We ran HSE06 on a Mg dopant on a Hf site (Mg(Hf)) (15-fold site) in hexagonal Hf5Ge3 (P6_3/mcm) (1-in-20 replacement) and found that its substitution energy is 1.2 eV.
We ran HSE06 on the (100) facet of tetragonal AgCd2AlS4 (I-42m) (8.6 Å slab) and found that its mean nearest-neighbor separation is 2.320 angstrom, its separation of the film's two opposite outermost atomic planes is 8.876 angstrom and its shortest interatomic distance d_min is 2.194 angstrom.
We ran mTASK on a sheet of NbWS2Se2 (C2/m) (2 layers) and found that its mean density of states in a window of roughly ±0.2 eV centred on EF is 0.402 states/eV per atom.
We ran r2SCAN on orthorhombic SrMgInAl2 (Imm2) and found that its unit cell dimension a is 4.504 angstrom, its lattice parameter b is 4.566 angstrom and its lattice constant c is 12.10 angstrom.